Formula, Space group, Functional, Remark, Electron effective mass [m_e]
InGa5B2P8, R3m, HISS+SOC, -, 0.26
BeHg3S4, #121, HISS, -, 0.16
SrAl2Se4, #125, AM05, -, 0.40
ordered KTlSe0.5S1.5, #42, DFT-r2SCAN, doubtful, 0.32
Te3SeO12, P2, DFT-r2SCAN, -, 0.44
InBAl6N8, P3m1, DFT-PBEsol, -, 0.47
ScNbO4, #216, DFT-r2SCAN, -, 1.03
InBiV2O8, #119, DFT-PBEsol, -, 2.11
Mn3HgTe4, #1, r2SCAN+rVV10, doubtful, 0.62
VS2IBr, P-1, r2SCAN+D3(BJ)-ATM, -, 1.54
Pb3ZnSTe3, #38, DFT-PBEsol, -, 0.18
BaNb2O6, #12, DFT-r2SCAN, -, 1.10
AgAuCuNbTe4, #16, DFT-PBEsol, -, 0.85
ordered Mg0.8Zn0.2S, #160, vdW-DF2, -, 0.25
BaTiAs2O8, P-3, MS0, doubtful, 2.22
CsBa2O6At, R-3, optB86b-vdW, -, 0.71
ordered MgS0.25Te0.5Se0.25, #6, DFT-PBEsol, -, 0.21
SrSn5Te6, C2/m, DFT-r2SCAN, -, 0.14
Ba2PdH4, #139, DFT-r2SCAN, -, 0.64
ordered Sn0.1Si0.9, #82, DFT-PBEsol, doubtful, 0.25
CsInO2, #166, mTASK, -, 0.35
HgTlBiSnBr4, #8, SG4, doubtful: it relaxed to a cell whose proportions differ from the given one's by over 8%, 0.23
Rb2PdS2, #71, DFT-PBEsol, -, 0.77
ordered Mg0.6Zn0.4Se, #12, r2SCAN+D4, -, 0.28
InAlS3, R3c, DFT (LDA), -, 0.14
ordered AuBr0.5I0.5, #101, DFT (LDA), -, 0.49
CaIn2PbIBr5, P1, DFT-HSE06, doubtful, 0.83
Mg5ZnS2Te4, Cm, PBEsol+U, -, 0.19
NaLi2BiI6, #146, AM05, doubtful, 0.88
InAl4PAs4, R3m, DFT-PBEsol, -, 0.34
Cs3Li3As2, R-3m, SCAN+rVV10, -, 0.23
LiCdBiF6, #143, AM05, -, 1.06